Cs2InAlF6 in Fm-3m
functional: HSE06
calculated least direct gap: 5.74 eV